DFT results

GdRbCl<sub>4</sub> (No. 13) was studied in r²SCAN+rVV10, where its density equals 3.36 g/cm³, its energy above competing phases equals 63 meV/atom and its cohesive energy equals 4.27 eV/atom.

BiTeCl (Pmmn) was studied in r²SCAN+rVV10, where its density equals 6.05 g/cm³, its energy above competing phases equals 90 meV/atom and its cohesive energy equals 2.75 eV/atom.

Within r2SCAN, ThSn2O6 (P-31m) is found to have a density of 7.50 g/cm³, an energy above competing phases of 76 meV/atom and a cohesive energy of 5.85 eV/atom.

LaHO (No. 216) was studied in r2SCAN, where its density equals 5.67 g/cm³, its energy above competing phases equals -52 meV/atom and its cohesive energy equals 5.44 eV/atom.

Tl<sub>3</sub>Ba (No. 63) was studied in r2SCAN, where its density equals 9.43 g/cm³, its energy above competing phases equals 4 meV/atom, its cohesive energy equals 2.46 eV/atom and its states at Fermi level equals 0.55 per eV per atom.

ScNiGa3 (Pm-3m) was studied in r2SCAN, where its density equals 5.89 g/cm³, its cohesive energy equals 3.63 eV/atom and its states at Fermi level equals 0.506 per eV per atom.

Mn<sub>2</sub>CaP<sub>2</sub> (No. 164) was studied in r2SCAN, where its density equals 3.60 g/cm³ and its cohesive energy equals 4.05 eV/atom.

Li<sub>2</sub>P<sub>2</sub>S<sub>6</sub> (No. 12) was studied in r²SCAN+D4, where its density equals 2.17 g/cm³ and its energy above competing phases equals 16 meV/atom.

AgMg<sub>2</sub>Ge (No. 225) was studied in r2SCAN, where its density equals 5.16 g/cm³, its energy above competing phases equals 142 meV/atom, its cohesive energy equals 2.66 eV/atom and its states at Fermi level equals 0.29 per eV per atom.

Ba4N2Te (P2/m) was studied in r²SCAN+rVV10, where its density equals 5.04 g/cm³ and its cohesive energy equals 4.02 eV/atom.

HfTiO4 (Pnc2) was studied in r2SCAN, where its density equals 7.13 g/cm³, its energy above competing phases equals 26 meV/atom and its cohesive energy equals 7.27 eV/atom. Experiment gives HfTiO4 (Pbcn) a density of 7.21 g/cm³.

Within r²SCAN+U, VCrIn<sub>2</sub>O<sub>6</sub> (No. 146) is found to have a density of 6.37 g/cm³ and an energy above competing phases of 44 meV/atom.

Ir<sub>2</sub>W (No. 71) was studied in r2SCAN, where its density equals 21.45 g/cm³, its cohesive energy equals 7.63 eV/atom and its states at Fermi level equals 0.692 per eV per atom.

Within optB86b-vdW, AuRbCl<sub>3</sub> (No. 12) is found to have a density of 4.49 g/cm³ and an energy above competing phases of 1 meV/atom.

RbLiMg2F6 (P4/mmm) was studied in r2SCAN, where its density equals 3.31 g/cm³ and its cohesive energy equals 4.60 eV/atom.

AgCsTe (No. 51) was studied in r²SCAN+rVV10, where its density equals 5.16 g/cm³, its energy above competing phases equals 43 meV/atom and its cohesive energy equals 2.88 eV/atom.

P<sub>2</sub>O<sub>3</sub>S<sub>2</sub> (No. 199) was studied in r²SCAN+rVV10, where its density equals 2.29 g/cm³ and its cohesive energy equals 4.44 eV/atom.

Within r2SCAN, cubic antiperovskite PbCa<sub>3</sub>O is found to have a density of 5.04 g/cm³, an energy above competing phases of -47 meV/atom and a cohesive energy of 4.15 eV/atom.

Within r2SCAN, BeNb<sub>2</sub>N (No. 63) is found to have a density of 7.31 g/cm³, an energy above competing phases of 117 meV/atom, a cohesive energy of 6.09 eV/atom and a states at Fermi level of 0.31 per eV per atom.

Within r2SCAN, Ga<sub>2</sub>Ca<sub>3</sub>Si<sub>3</sub>O<sub>12</sub> (No. 230) is found to have a density of 4.14 g/cm³, an energy above competing phases of -17 meV/atom and a cohesive energy of 6.00 eV/atom.

NaMg4Tl4Pb (P4/m) was studied in r2SCAN, where its density equals 7.74 g/cm³, its energy above competing phases equals 30 meV/atom, its cohesive energy equals 1.99 eV/atom and its states at Fermi level equals 0.36 per eV per atom.

Within r2SCAN, Na2PdH4 (I4/mmm) is found to have a density of 2.86 g/cm³ and an energy above competing phases of -21 meV/atom.

Within r2SCAN, EuRbS<sub>2</sub> (No. 166) is found to have a density of 4.31 g/cm³, an energy above competing phases of 32 meV/atom, a cohesive energy of 4.04 eV/atom and a states at Fermi level of 0.66 per eV per atom.

PdCu2H2 (I-4m2) was studied in r2SCAN, where its density equals 8.50 g/cm³, its energy above competing phases equals 133 meV/atom, its cohesive energy equals 3.25 eV/atom and its states at Fermi level equals 0.23 per eV per atom.

BiAgTe<sub>2</sub> (No. 166) was studied in r²SCAN+rVV10, where its density equals 8.15 g/cm³, its energy above competing phases equals 12 meV/atom, its cohesive energy equals 2.84 eV/atom and its states at Fermi level equals 0.03 per eV per atom. In experiments on BiAgTe2 (room-temperature phase, hexagonal), the density is 8.3 g/cm³ (298 K, not thermodynamically stable, X-ray).

CaY2Se4 (P2/m) was studied in r²SCAN+rVV10, where its density equals 4.53 g/cm³, its energy above competing phases equals 17 meV/atom and its cohesive energy equals 5.32 eV/atom. As measured, CaY2Se4 (Yb3Se4 type) has a density of 4.47 g/cm³ (X-ray).

Cs<sub>2</sub>H<sub>2</sub>S (No. 38) was studied in r2SCAN, where its density equals 3.46 g/cm³, its energy above competing phases equals 98 meV/atom and its cohesive energy equals 2.44 eV/atom.

ZrCu<sub>2</sub>Br<sub>3</sub>Cl<sub>3</sub> (No. 143) was studied in r2SCAN, where its density equals 3.90 g/cm³, its energy above competing phases equals 55 meV/atom and its cohesive energy equals 3.59 eV/atom.

AlOs<sub>2</sub>Si (No. 123) was studied in r2SCAN, where its density equals 13.92 g/cm³, its cohesive energy equals 6.58 eV/atom and its states at Fermi level equals 0.44 per eV per atom.

Within r2SCAN, AlTa (No. 123) is found to have a density of 10.43 g/cm³, an energy above competing phases of 51 meV/atom, a cohesive energy of 6.05 eV/atom and a states at Fermi level of 0.37 per eV per atom.

Rb<sub>2</sub>SeCl<sub>6</sub> (No. 225) was studied in r²SCAN+rVV10, where its density equals 3.15 g/cm³, its energy above competing phases equals -103 meV/atom and its cohesive energy equals 2.77 eV/atom. When Rb2SeCl6 (Fm-3m) is measured, the density is 3.07 g/cm³ (cubic I1_1).

Within r2SCAN, InPd<sub>2</sub>Na (No. 65) (spin polarisation off) is found to have a density of 8.50 g/cm³, a cohesive energy of 3.31 eV/atom and a states at Fermi level of 0.306 per eV per atom.